Simulation summary

formula & case & method & remark & shortest edge length of the pseudo-cubic unit cell [Å] & length of the middle pseudocubic axis [Å] & longest pseudocubic axis [Å] \\
\hline
tetragonal (P42/nmc) Hf0.5Zr0.5O2 with La on 9.38% of the cation sites and V on 9.38% of the cation sites & stress-free, one quasi-random Hf13Zr13La3V3O64 cell & DFT-LDA & not checked against measurements; the tetragonal cell is distorted, and is tetragonal only on average & 5.070 & 5.105 & 5.137 \\
monoclinic Hf0.5Zr0.5O2 of space group P21/c doped with Y at a 3.12% cation-site fraction and F at a 1.56% anion-site fraction & stress-free, Zr16Hf15YO63F SQS supercell, one configuration & r²SCAN+rVV10 & not checked against measurements & 5.123 & 5.213 & 5.287 \\
antipolar orthorhombic (Pbca) Hf0.5Zr0.5O2 with La on 6.25% of the cation sites, compensating vacancies on 1.56% of the O sites and uncompensated vacancies on 3.12% of the O sites & stress-free, one quasi-random Hf15Zr15La2O61 cell & DFT-LDA & not checked against measurements & 4.981 & 5.042 & 5.217 \\
monoclinic (P21/c) HfO2 with La on 6.25% of the cation sites and P on 6.25% of the cation sites & stress-free, one quasi-random Hf28La2P2O64 cell & HSE06 hybrid DFT & not checked against measurements & 5.172 & 5.222 & 5.382 \\
HfO2:Gd (Pca2₁, 6.25% cation-site substitution, 1.56% of O sites vacant for charge balance) & epitaxially strained to the (111) plane of the polar phase at -2% biaxial strain, in its own lowest-energy orientation, single Hf30Gd2O63 SQS & r2SCAN meta-GGA & not checked against measurements & 5.028 & 5.061 & 5.217 \\
antipolar orthorhombic (Pbca) Hf0.5Zr0.5O2 with Al on 6.25% of the cation sites and F on 3.12% of the anion sites & stress-free, one quasi-random Hf15Zr15Al2O62F2 cell & r2SCAN meta-GGA & not checked against measurements & 5.015 & 5.073 & 5.215 \\
aluminum and tungsten co-doped HfO2, antipolar orthorhombic phase (Pbca), at 6.25% and 3.12% of cation sites, respectively & stress-free, Hf29Al2WO64 SQS supercell, one configuration & r2SCAN meta-GGA & not checked against measurements & 4.977 & 5.045 & 5.200 \\
Ho-doped tetragonal (P42/nmc) Hf0.5Zr0.5O2 with Ho on 12.5% of cation sites and compensating vacancies on 3.12% of O sites & stress-free, Hf14Zr14Ho4O62 SQS supercell, one configuration & DFT-LDA & not checked against measurements & 5.056 & 5.060 & 5.083 \\